First-principles data

compound & space group & system & functional & remark & result \\
\hline
intermetallic PdSn$_{2}$ & Fm$\bar{3}$m, No. 225 & neutral O at an interstitial site (O$_{\mathrm{i}}$), supercell size: 24 atoms & HSE06 & - & density of states within about 0.4 eV of the Fermi level 0.313 states/eV per atom \\
intermetallic Ta$_{5}$NbCd$_{4}$ & Cmmm, No. 65 & - & MS-PBEl & - & density of states within about 0.4 eV of the Fermi level 0.533 states/eV per atom \\
intermetallic Mg$_{3}$Ir$_{2}$RhIn$_{3}$ & P$\bar{6}$2m, No. 189 & neutral In on the Ir site (In$_{\mathrm{Ir}}$), supercell size: 27 atoms & r²SCAN & - & density of states within about 0.4 eV of the Fermi level 0.429 states/eV per atom \\
intermetallic Ti$_{2}$Al$_{5}$ & P$\bar{1}$, No. 2 & neutral Al on the Ti site (Al$_{\mathrm{Ti}}$), supercell size: 28 atoms & r²SCAN & - & density of states within about 0.4 eV of the Fermi level 0.532 states/eV per atom \\
SrLaAl$_{2}$O$_{6}$ (strontium lanthanum aluminum oxide) & P4/mmm, No. 123 & - & PBEsol & - & density of states within about 0.4 eV of the Fermi level 0.587 states/eV per atom \\
intermetallic RuRh$_{5}$Al$_{6}$ & Immm, No. 71 & - & PBEsol & - & density of states within about 0.4 eV of the Fermi level 0.183 states/eV per atom; shear modulus (Hill average) 122.7 GPa; Young's modulus (Hill average) 309.3 GPa; Poisson's ratio (Hill average) 0.260; longitudinal speed of sound in a polycrystal 6.790 km/s; transverse speed of sound in a polycrystal 3.865 km/s \\
SrCoIrGe$_{2}$ (strontium cobalt iridium germanide) & F222, No. 22 & - & r²SCAN & - & density of states within about 0.4 eV of the Fermi level 0.364 states/eV per atom \\
intermetallic Ti$_{2}$TaRuAl$_{4}$ & Pmm2, No. 25 & neutral Al vacancy (V$_{\mathrm{Al}}$) (site 1 of 4), supercell size: 32 atoms & r²SCAN & - & density of states within about 0.4 eV of the Fermi level 0.645 states/eV per atom \\
Sc2TeSe & P63/mmc & S substituting for Te, 1 in 8 & LDA & - & density of states within about 0.4 eV of the Fermi level 0.500 states/eV per atom \\
BaMo$_{3}$Te$_{3}$ (barium molybdenum telluride) & P6$_{3}$/m, No. 176 & - & r²SCAN & - & density of states within about 0.4 eV of the Fermi level 0.522 states/eV per atom; shear modulus (Hill average) 29.91 GPa; Young's modulus (Hill average) 75.15 GPa; elastic constant C11 68.06 GPa; elastic constant C12 32.25 GPa; elastic constant C13 30.38 GPa \\
ZrPdAs (zirconium palladium arsenide) & P31m, No. 157 & Al replacing As (Al$_{\mathrm{As}}$) (next to 3 Pd and 6 Zr), sublattice concentration 1/9 & r²SCAN & doubtful: the average over energy may be far from the value at the Fermi level itself, and can even change the other way & density of states within about 0.4 eV of the Fermi level 0.557 states/eV per atom \\
Co$_{4}$GaGe$_{3}$ (cobalt gallium germanide) & R3, No. 146 & - & r²SCAN & - & density of states within about 0.4 eV of the Fermi level 0.369 states/eV per atom; spin polarisation near the Fermi level -10.18 %; largest spin moment on one atom 0.859 μB \\
intermetallic Hf$_{4}$PdGa & P4/mcc, No. 124 & Cd replacing Pd (Cd$_{\mathrm{Pd}}$), sublattice concentration 1/4 & r²SCAN & - & density of states within about 0.4 eV of the Fermi level 0.972 states/eV per atom \\
Cu$_{2}$Cr$_{3}$TaS$_{8}$ (copper chromium tantalum sulfide) & R$\bar{3}$m, No. 166 & Ni replacing Cr (Ni$_{\mathrm{Cr}}$), sublattice concentration 1/6 & PBEsol & not the ground state & density of states within about 0.4 eV of the Fermi level 0.393 states/eV per atom; spin polarisation near the Fermi level 12.18 %; net spin moment of the cell 12.97 μB; largest spin moment on one atom 2.592 μB \\
MoCo$_{3}$Si$_{5}$ (molybdenum cobalt silicide) & I$\bar{4}$m2, No. 119 & Ir replacing Co (Ir$_{\mathrm{Co}}$) (next to 8 Si), sublattice concentration 1/12 & PBEsol & - & density of states within about 0.4 eV of the Fermi level 0.293 states/eV per atom \\
SrAg$_{4}$Ge$_{2}$ (strontium silver germanide) & P2/m, No. 10 & neutral O at an interstitial site (O$_{\mathrm{i}}$), supercell size: 28 atoms & r2SCAN+D3(BJ) & - & density of states within about 0.4 eV of the Fermi level 0.320 states/eV per atom \\
ScZnGe (scandium zinc germanide) & P6$_{3}$/mmc, No. 194 & Sb replacing Ge (Sb$_{\mathrm{Ge}}$), sublattice concentration 1/12 & r2SCAN+SOC & - & density of states within about 0.4 eV of the Fermi level 0.254 states/eV per atom \\
intermetallic Pt$_{2}$Al$_{3}$ & P$\bar{3}$m1, No. 164 & Ta replacing Pt (Ta$_{\mathrm{Pt}}$), sublattice concentration 1/18 & HSE06 & - & density of states within about 0.4 eV of the Fermi level 0.214 states/eV per atom \\
intermetallic Mg$_{5}$Ag$_{4}$Cu & P4/mmm, No. 123 & In replacing Ag (In$_{\mathrm{Ag}}$) (8-fold site), sublattice concentration 1/16 & BEEF-vdW & - & density of states within about 0.4 eV of the Fermi level 0.285 states/eV per atom \\
full-Heusler Ga$_{2}$LiRh & - & neutral Li vacancy (V$_{\mathrm{Li}}$), supercell size: 64 atoms & HSE06 & - & density of states within about 0.4 eV of the Fermi level 0.296 states/eV per atom \\
intermetallic LaZr$_{2}$Ga$_{2}$ & I4/mmm, No. 139 & neutral Ga on the Zr site (Ga$_{\mathrm{Zr}}$), supercell size: 25 atoms & r2SCAN+SOC & - & density of states within about 0.4 eV of the Fermi level 0.943 states/eV per atom \\
Ti6PtSn2 & P-62m & neutral Pt-on-Ti antisite (14-fold site), 27-atom cell & r²SCAN & - & density of states within about 0.4 eV of the Fermi level 0.962 states/eV per atom \\
Ca$_{2}$Pt$_{3}$AlSi$_{4}$ (calcium platinum aluminum silicide) & C222, No. 21 & - & optB88-vdW & - & density of states within about 0.4 eV of the Fermi level 0.354 states/eV per atom \\
intermetallic Nb$_{2}$Ir$_{9}$Rh & P4/mmm, No. 123 & Au replacing Ir (Au$_{\mathrm{Ir}}$) (site 2 of 4), with 5.56% gold & HSE06 & - & density of states within about 0.4 eV of the Fermi level 0.591 states/eV per atom \\